Simulation summary

According to PBEsol on HSE06 geometries, the Ti_Hf–Si_Hf pair in hafnium silicate (HfSiO₄) (I4₁/amd, #141) (charge -1, spin 1/2, about Cs symmetry, nucleus: O with 2 Si at 1.64 to 1.69 Å, 2.84 Å from the atom with the most spin) has an isotropic ¹⁷O hyperfine coupling a of -13.3 MHz, an axial ¹⁷O hyperfine coupling b (A∥ = a + 2b) of -2.77 MHz, a quadrupole coupling eQVzz/h of ¹⁷O of -7.11 MHz and a net spin on the atom (in its Voronoi cell) of 0.025 electrons. According to HSE06 hybrid DFT, the point defect Cᵢ in zircon-type ZrSiO₄ (remark: a lower state may be missing; the host's gap may be too narrow; this method missed its lab check) has a transition level above valence band (+4/+2) of 2.51 eV, a transition level below conduction band (+4/+2) of 3.95 eV, a transition level above valence band (+2/0) of 3.24 eV, a transition level below conduction band (+2/0) of 3.22 eV, a transition level above valence band (0/-1) of 4.06 eV and a transition level below conduction band (0/-1) of 2.40 eV.